Ir(EtCp)(cod) adsorbed on Ir(211), cod: 1,5-cyclooctadiene by RPBE//rev-vdW-DF2 (remark: the same calculation in rev-vdW-DF2 missed its lab check) -> adsorption energy (negative if bound) -0.61 eV, formation energy (against Ir(s), CH4(g) and H2(g)) 17.07 eV
I adatom layer on NiSi(111) terminated by both Ni and Si atoms, slab cell with a surface area of 1.16 nm² by r2SCAN+rVV10//rev-vdW-DF2 (remark: not checked against measurements) -> mean formation energy per adsorbate (6.0 per nm², against I2(g)) -1.47 eV, mean formation energy per adsorbate (6.9 per nm², against I2(g)) -1.35 eV, mean formation energy per adsorbate (7.8 per nm², against I2(g)) -1.22 eV
O vacancy near the SiO2/strained-Si0.75Ge0.25(001) interface, strain set by Si, z = 0.7 Å into a-SiO2 (z = 0 at interface 2), bonding neighbors: 2 Si by HSE06 (remark: one site in one model; shallow levels aren't counted) -> stable charge across the gap of Si0.75Ge0.25 0.00 e
Mo single atom on pristine 1T-phase PtSe2 monolayer, free-standing by rev-vdW-DF2 on r2SCAN+rVV10 geometries (remark: the same calculation in r2SCAN+rVV10 missed its lab check; may not be converged) -> binding energy (at its deepest site, against the free atom, positive if bound) 4.54 eV, energy relative to the free atom (at the transition state for passing through) -1.93 eV
W(110) with 0.9 Br/nm² on the terrace, etch step *WBr3 + *Br → WBr4(g) (the W is an adatom, and takes Br from the terrace), 1.13 nm² slab cell by RPBE//r2SCAN+rVV10 (remark: not checked against measurements; the open-shell product is less sure) -> desorption energy of the gaseous product (from its lowest adsorbed form found) 3.57 eV
vacancy-compensated N-doped tetragonal Hf0.5Zr0.5O2 (P42/nmc), with N on 6.25% of anion sites and vacancies on 3.12% of O sites, σ = 0, single SQS configuration, Hf16Zr16O58N4 by r2SCAN+rVV10 (remark: the tetragonal cell is distorted, and is tetragonal only on average; the cell is held, and may deform if free) -> effective polar phonon frequency 233 cm-1
Ru-Al compound RuAl (#221), self-supporting film (orientation (100), thickness 0.75 nm), 5-layer slab, Al-terminated on both sides by RPBE on rescaled r2SCAN geometries (remark: not checked against measurements) -> excess energy over the bulk crystal (0 K, surplus atoms referred to Al metal) 0.131 eV/atom, excess energy per nominal surface area (0 K, surplus atoms referred to Al metal) 0.58 J/m²
LiTaO3 (lithium tantalum oxide) (#161), LiNbO3-type crystal, 1D strain normal to (0001), transverse cell dimensions held constant by r²SCAN (remark: past the first instability in r2SCAN) -> strain energy (at 12% tensile strain) 112.6 meV/atom, strain energy (at 15% tensile strain) 166.3 meV/atom, strain energy (at 16.8% tensile strain) 201.0 meV/atom, strain energy (at 17.5% tensile strain) 215.1 meV/atom, strain energy (at 18% tensile strain) 225.2 meV/atom, strain energy (at 18.4% tensile strain) 232.1 meV/atom